DFT results

Compound, Space group, System, Method, Remark, Result, experiment
hexagonal CaZnPH, No. 186, -, hybrid DFT (HSE06), -, calculated max. energy gap near EF 1.642 eV; calculated energy separation between the highest filled and lowest empty states 1.642 eV, -
4H-zinc sulphide, -, "cobalt-for-zinc substitution (site 2 of 2), substitution level 1/16", B3PW91, -, calculated max. energy gap near EF 3.263 eV; calculated energy separation between the highest filled and lowest empty states 3.263 eV; net spin magnetic moment per cell 3 μB; maximum atom-resolved spin moment 2.507 μB, "undoped ZnS (4H, P63mc): band gap 3.85 eV"
CaLa2Zn, Immm, -, HSEsol+SOC, -, density of states within about 0.2 eV of the Fermi energy 0.709 states/eV per atom; Fermi-surface average of vF 4.108 10⁵ m/s, -
monoclinic Ba₂Y₂O₅, No. 12, -, DFT (PBEsol), -, V/N 17.1 Å^3/atom, -
tetragonal TiNbZn₂, No. 123, "neutral missing titanium atom, relative to the pure elements, supercell of 32 atoms", DFT (PBEsol), -, E_f 2.64 eV, -
Cs2IBr3, Cm, -, hybrid DFT (HSE06), -, B0 7 GPa, -
tetragonal Fe₃PtNi₂, No. 123, "(110) surface plane, 5.5 Å thick", HSEsol, -, magnetization M 1.93 Bohr magnetons per atom, -
rhombohedral ScIn₂Ga₂N₅, No. 160, "silicon-for-gallium substitution (site 1 of 2), substitution level 1/6", hybrid DFT (HSE06), -, calculated max. energy gap near EF 0.911 eV; calculated energy separation between the highest filled and lowest empty states 0.000 eV, -
SnBi4S7, P-3m1, "P substituting for S (site 2 of 4), 1 in 21", DFT (r2SCAN), doubtful: it includes the strain energy of another functional's geometry, substitution energy 1.59 eV, -
rhombohedral Ga₃Al₂N₂As₃, No. 160, "(112̄0) surface plane, 5.5 Å thick", HSE03, -, IP 5.43 eV, -
Ca3PdAl3Ge2, P-62m, "(10-10) surface, 12.0 Å film", WC, doubtful: it includes the strain energy of another functional's geometry, surface energy γ 1.18 J m⁻², -
hexagonal Ti₄RuAlN₂, No. 187, -, DFT (PBEsol), -, second-order elastic constant C33 378.0 GPa; second-order elastic constant C44 24.15 GPa; Poisson's ratio νH in the Hill approximation 0.344, -
monoclinic CdHg₂Zn₂Te₅, No. 5, -, Stillinger-Weber (force field), -, polycrystalline shear modulus in the Voigt-Reuss-Hill approximation 17.68 GPa; E_VRH 47.08 GPa; Poisson's ratio νH in the Hill approximation 0.331; polycrystalline longitudinal elastic wave velocity vl 3.221 km s⁻¹; polycrystalline shear wave velocity 1.618 km s⁻¹; θD^el 171.0 K, -
monoclinic In₃Ga₂AlSb₆, No. 3, "neutral oxygen interstitial defect, 24-atom host supercell", DFT (r2SCAN), -, maximum change in position of a host atom 0.593 angstrom, -
monoclinic SnGeSSe, No. 11, "nanosheet, layer count 2", r2SCAN+rVV10, -, calculated band gap Eg 1.10 eV, -
Pd3Ni3Ge2Si, P-62m, -, DFT (r2SCAN), -, formation energy from the elements -0.49 eV per atom, -